- Mn6TeSe5 (space group R32): DFT-PBE unit-cell edge length a 6.644 angstrom, c-axis length 18.61 angstrom
- ordered AlP0.375As0.625 (space group Cm): DFT-PBE unit-cell edge length a 26.19 angstrom, lattice parameter b 3.996 angstrom, c-axis length 6.922 angstrom
- trinickel silicide (space group P4/mmm), substitutional Sb on the Si site, +2% equibiaxial strain parallel to (001), Sb doping level 12.5%: DFT-PBEsol unit-cell edge length a 3.530 angstrom, c-axis length 3.449 angstrom, mean distance between the dopant and its 12 nearest neighbours 2.551 angstrom, relative change in volume per atom 1.800 %
- SnPb5Se6 (space group P2/m), substitutional Al on the Pb site (site 3 of 3), site fraction 1/10: DFT-PBE unit-cell edge length a 7.516 angstrom, lattice parameter b 4.383 angstrom, c-axis length 10.51 angstrom, mean distance between the dopant and its 6 nearest neighbours 2.688 angstrom, relative change in volume per atom -2.782 %
- Sn2CdBeP4 (space group I-4): DFT-r2SCAN unit-cell edge length a 5.641 angstrom, c-axis length 11.34 angstrom
- PtNi2 (space group P-3m1): DFT-PBEsol unit-cell edge length a 2.629 angstrom, c-axis length 6.154 angstrom, calculated density 14.08 g/cc, mean nearest-neighbour distance 2.485 angstrom, separation of the closest pair of atoms 2.418 angstrom
- ordered Ga0.5Al0.5As0.5Sb0.5 (space group P3m1), substitutional Ge on the Sb site, at a (0001) biaxial strain of -2% (ordered structure's axes), site fraction 1/9: DFT (LDA) unit-cell edge length a 4.034 angstrom, c-axis length 6.866 angstrom, mean distance between the dopant and its 4 nearest neighbours 2.398 angstrom, relative change in volume per atom -0.173 %
- Mo3NbSe8 (space group P-6m2), substitutional Sb on the Nb site, site fraction 1/4: PBE+D3(BJ) unit-cell edge length a 3.328 angstrom, c-axis length 25.45 angstrom, mean distance between the dopant and its 6 nearest neighbours 2.736 angstrom, relative change in volume per atom 1.396 %
- Ni5FeO6 (space group C2/m), substitutional Cu on the Ni site (site 1 of 3), site fraction 1/10: DFT-PBE (remark: not the ground state) unit-cell edge length a 15.72 angstrom, lattice parameter b 2.972 angstrom, c-axis length 5.238 angstrom, mean distance between the dopant and its 6 nearest neighbours 2.190 angstrom, relative change in volume per atom 0.155 %
- ordered In2.5Al0.5NSb2 (space group Pm), substitutional Ge on the In site (site 3 of 5), 10% Ge substitution: DFT-r2SCAN unit-cell edge length a 7.311 angstrom, lattice parameter b 4.215 angstrom, c-axis length 10.17 angstrom, average distance from the dopant site to its nearest neighbor 1.923 angstrom, relative change in volume per atom -0.689 %
- Cs2GeCS (space group P-6m2): DFT-PBEsol unit-cell edge length a 3.572 angstrom, c-axis length 11.93 angstrom, calculated density 4.821 g/cc, mean nearest-neighbour distance 2.682 angstrom, separation of the closest pair of atoms 2.062 angstrom
- Y2MgGe2 (space group P4/mbm), substitutional Ca on the Y site, site fraction 1/12: DFT-PBE unit-cell edge length a 7.288 angstrom, c-axis length 4.265 angstrom, mean distance between the dopant and its 15 nearest neighbours 3.398 angstrom, relative change in volume per atom 0.619 %